{"compound": "PtGaAl₄", "space_group": "Fddd", "system": "neutral Ptᵢ defect, 24 atoms/cell", "method": "HSE06 hybrid DFT", "density of states within about 0.4 eV of the Fermi level [states/eV per atom]": 0.170}
{"compound": "TaW3Se7Te", "space_group": "P3m1", "method": "r2SCAN+rVV10", "density of states within about 0.4 eV of the Fermi level [states/eV per atom]": 0.248}
{"compound": "ordered Zr₃In₀.₇₅Ga₀.₂₅", "space_group": "P4/mmm", "system": "neutral V_In defect (site 2 of 2), 32 atoms/cell", "method": "HSE06 hybrid DFT", "density of states within about 0.4 eV of the Fermi level [states/eV per atom]": 0.768}
{"compound": "In4NP2As", "space_group": "Pmm2", "system": "neutral H interstitial, 32-atom cell", "method": "r2SCAN+SOC", "density of states within about 0.4 eV of the Fermi level [states/eV per atom]": 0.117}
{"compound": "NbPd2", "space_group": "Immm", "system": "Mn substituting for Pd, 10% Mn", "method": "EV93", "density of states within about 0.4 eV of the Fermi level [states/eV per atom]": 0.689, "spin polarisation near the Fermi level [%]": -10.21, "net spin moment of the cell [μB]": 3.474, "largest spin moment on one atom [μB]": 3.406}
{"compound": "Nb₂Ru₃Ni₃Al₄", "space_group": "P1", "method": "GGA-PBEsol", "remark": "doubtful: it relaxed to a cell whose proportions differ from the given one's by over 8%", "density of states within about 0.4 eV of the Fermi level [states/eV per atom]": 0.555}
{"compound": "LiZrMn₂Se₆", "space_group": "P3̄m1", "system": "neutral V_Se defect (next to 3 Mn), 30 atoms/cell", "method": "HSE06 hybrid DFT", "density of states within about 0.4 eV of the Fermi level [states/eV per atom]": 0.204, "spin polarisation near the Fermi level [%]": 96.34, "net spin moment of the cell [μB]": 23, "largest spin moment on one atom [μB]": 4.214}
{"compound": "Mn₃Co₇Pt₂", "space_group": "Pm", "system": "Fe_Co defect (site 2 of 4), 1 in every 14 substituted", "method": "GGA-PBEsol", "remark": "doubtful", "density of states within about 0.4 eV of the Fermi level [states/eV per atom]": 1.313, "spin polarisation near the Fermi level [%]": 46.07, "net spin moment of the cell [μB]": 3.967, "largest spin moment on one atom [μB]": 2.776}